{"compound": "CaTiPt₂Ga₂", "space_group": "P3̄m1, No. 164", "method": "r²SCAN", "resistivity × MFP, worst axis [×10⁻¹⁶ Ω m²]": 16.0}
{"compound": "Tl₂IrBr₂Cl₄", "space_group": "C2/m, No. 12", "method": "HSE", "computed direct band gap [eV]": 0.87}